First-principles data

monoclinic Mg2Ti5N7 (magnesium titanium nitride) (C2/m) / r2SCAN / width of the clear window above the lowest plasmon: 0.00 eV / width of the hyperbolic range of photon energy: 0.00 eV / chroma C*: 6 / lightness L*: 51 / redness a*: 2 / yellowness b*: -5
trigonal Ca2Al3Zr14N19 (calcium aluminum zirconium nitride) (P3m1) / r2SCAN / width of the clear window above the lowest plasmon: 0.31 eV / width of the hyperbolic range of photon energy: 0.11 eV / chroma C*: 65 / lightness L*: 91 / redness a*: -12 / yellowness b*: 64
tetragonal ScTiN2 (scandium titanium nitride) (P4/nmm) / r2SCAN+rVV10 / width of the clear window above the lowest plasmon: 0.00 eV / width of the hyperbolic range of photon energy: 0.38 eV / chroma C*: 4 / lightness L*: 52 / redness a*: 3 / yellowness b*: -3
half-Heusler SnPtMg / r2SCAN / width of the clear window above the lowest plasmon: 0.00 eV / width of the hyperbolic range of photon energy: 0.00 eV / chroma C*: 39 / lightness L*: 90 / redness a*: -7 / yellowness b*: 39
C8H8Br (C222) / r2SCAN / width of the clear window above the lowest plasmon: 3.29 eV / width of the hyperbolic range of photon energy: 3.76 eV / chroma C*: 7 / lightness L*: 84 / redness a*: -2 / yellowness b*: 7
orthorhombic MgZr2N3 (magnesium zirconium nitride) (Immm) / r2SCAN / width of the clear window above the lowest plasmon: 0.67 eV / width of the hyperbolic range of photon energy: 0.74 eV / chroma C*: 26 / lightness L*: 52 / redness a*: 26 / yellowness b*: 6
hexagonal BiIn2GaO5 (bismuth indium gallium oxide) (P-6m2) / r2SCAN / width of the clear window above the lowest plasmon: 0.08 eV / width of the hyperbolic range of photon energy: 0.87 eV / chroma C*: 22 / lightness L*: 53 / redness a*: 10 / yellowness b*: -20
tetragonal Na5As3 (sodium arsenide) (P4/mmm) / r2SCAN / width of the clear window above the lowest plasmon: 0.00 eV / width of the hyperbolic range of photon energy: 2.33 eV / chroma C*: 26 / lightness L*: 83 / redness a*: -7 / yellowness b*: 26
Ca3YCu4O8 (I4/mmm) / r2SCAN / width of the clear window above the lowest plasmon: 0.00 eV / width of the hyperbolic range of photon energy: 1.07 eV / chroma C*: 30 / lightness L*: 51 / redness a*: 26 / yellowness b*: 15
rhombohedral BiScGaO4 (bismuth scandium gallium oxide) (R-3m) / r2SCAN / width of the clear window above the lowest plasmon: 0.29 eV / width of the hyperbolic range of photon energy: 1.35 eV / chroma C*: 22 / lightness L*: 52 / redness a*: -16 / yellowness b*: 15
Ga2TaO3 (P-31m) / r2SCAN+rVV10 / width of the clear window above the lowest plasmon: 0.00 eV / width of the hyperbolic range of photon energy: 2.53 eV / chroma C*: 4 / lightness L*: 83 / redness a*: -1 / yellowness b*: 4
monoclinic CaYHf2N4 (calcium yttrium hafnium nitride) (P2/m) / r2SCAN / width of the clear window above the lowest plasmon: 0.95 eV / width of the hyperbolic range of photon energy: 0.00 eV / chroma C*: 30 / lightness L*: 32 / redness a*: 2 / yellowness b*: -30
Sc7Se8 (Fm-3m) / r2SCAN / width of the clear window above the lowest plasmon: 0.00 eV / width of the hyperbolic range of photon energy: 0.00 eV / chroma C*: 29 / lightness L*: 37 / redness a*: 10 / yellowness b*: -27
PbCuOSe (P4/nmm) / r2SCAN / width of the clear window above the lowest plasmon: 0.00 eV / width of the hyperbolic range of photon energy: 0.00 eV / chroma C*: 8 / lightness L*: 44 / redness a*: -5 / yellowness b*: -6
tetragonal Mo2W2TlK2O12 (P-4m2) / r2SCAN / width of the clear window above the lowest plasmon: 0.00 eV / width of the hyperbolic range of photon energy: 0.00 eV / chroma C*: 23 / lightness L*: 38 / redness a*: 23 / yellowness b*: -1
cubic YSc6Se8 (yttrium scandium selenide) (Fm-3m) / r2SCAN / width of the clear window above the lowest plasmon: 0.00 eV / width of the hyperbolic range of photon energy: 0.00 eV / chroma C*: 33 / lightness L*: 36 / redness a*: 12 / yellowness b*: -31
NbWO2Cl4 (Cm) / r2SCAN / width of the clear window above the lowest plasmon: 1.35 eV / width of the hyperbolic range of photon energy: 1.60 eV / chroma C*: 14 / lightness L*: 44 / redness a*: 9 / yellowness b*: -11
CuSeS (P213) / r2SCAN / width of the clear window above the lowest plasmon: 0.00 eV / width of the hyperbolic range of photon energy: 0.00 eV / chroma C*: 22 / lightness L*: 55 / yellowness b*: -19 / least plasma energy over polarisations: 3.96 eV
tetragonal SrCaNi2H6 (strontium calcium nickel hydride) (P4/mmm) / r2SCAN / width of the clear window above the lowest plasmon: 0.12 eV / chroma C*: 18 / lightness L*: 43 / redness a*: -3 / least plasma energy over polarisations: 4.97 eV / ratio of the second-greatest to the greatest of the three principal plasma energies: 0.98
KY2S3 (P-3m1) / r2SCAN / width of the clear window above the lowest plasmon: 0.05 eV / width of the hyperbolic range of photon energy: 1.02 eV / chroma C*: 28 / lightness L*: 53 / redness a*: 8 / yellowness b*: 27
KZn2O2 (I4/mmm) / r2SCAN / width of the clear window above the lowest plasmon: 2.52 eV / width of the hyperbolic range of photon energy: 1.31 eV / chroma C*: 53 / lightness L*: 43 / redness a*: 39 / yellowness b*: 36
cubic Sr2FeTiO6 (strontium iron titanium oxide) (Fm-3m) / r2SCAN / width of the clear window above the lowest plasmon: 0.47 eV / chroma C*: 14 / lightness L*: 53 / redness a*: -2 / yellowness b*: -14 / least plasma energy over polarisations: 2.63 eV
tetragonal BaBiF (barium bismuth fluoride) (P4/nmm) / r2SCAN+rVV10 / width of the clear window above the lowest plasmon: 0.00 eV / width of the hyperbolic range of photon energy: 2.86 eV / chroma C*: 10 / lightness L*: 82 / redness a*: 5 / yellowness b*: 8
monoclinic YHf3S6 (yttrium hafnium sulfide) (C2/m) / r2SCAN+rVV10 / width of the clear window above the lowest plasmon: 0.00 eV / width of the hyperbolic range of photon energy: 0.79 eV / chroma C*: 17 / lightness L*: 48 / redness a*: 12 / yellowness b*: -12
GeTeS2 (Pbcm) / r2SCAN+rVV10 / width of the clear window above the lowest plasmon: 0.32 eV / width of the hyperbolic range of photon energy: 2.04 eV / chroma C*: 22 / lightness L*: 61 / redness a*: 1 / yellowness b*: 22
cubic Sr4Bi3Br (strontium bismuth bromide) (Pm-3m) / r2SCAN+rVV10 / width of the clear window above the lowest plasmon: 0.00 eV / width of the hyperbolic range of photon energy: 0.00 eV / chroma C*: 10 / lightness L*: 44 / redness a*: -3 / yellowness b*: -9
Mg4ZrN3 (R-3m) / r2SCAN / width of the clear window above the lowest plasmon: 0.00 eV / width of the hyperbolic range of photon energy: 0.65 eV / chroma C*: 26 / lightness L*: 54 / redness a*: 26 / yellowness b*: 4
rhombohedral ZrTe2 (zirconium telluride) (R-3m) / r2SCAN+D4 / width of the clear window above the lowest plasmon: 0.25 eV / transmittance of daylight through a film 10 nm thick: 64 % / width of the hyperbolic range of photon energy: 0.07 eV / chroma C*: 23 / lightness L*: 62 / redness a*: 19
rhombohedral Sn2PSe (R-3m) / r2SCAN / width of the clear window above the lowest plasmon: 0.08 eV / width of the hyperbolic range of photon energy: 0.00 eV / chroma C*: 5 / lightness L*: 86 / redness a*: -5 / yellowness b*: 1
cubic Na-Li-Sn compound NaLi2Sn (Fm-3m) / r2SCAN / width of the clear window above the lowest plasmon: 0.60 eV / width of the hyperbolic range of photon energy: 0.00 eV / chroma C*: 40 / lightness L*: 40 / redness a*: 19 / yellowness b*: -36
rhombohedral CaBi3O6 (calcium bismuth oxide) (R-3) / r2SCAN / width of the clear window above the lowest plasmon: 0.13 eV / width of the hyperbolic range of photon energy: 1.14 eV / chroma C*: 2 / lightness L*: 47 / redness a*: -1 / yellowness b*: 2
tetragonal Sr3La2O5 (strontium lanthanum oxide) (I4/mmm) / r2SCAN / width of the clear window above the lowest plasmon: 0.68 eV / width of the hyperbolic range of photon energy: 0.41 eV / chroma C*: 55 / lightness L*: 58 / redness a*: 20 / yellowness b*: 51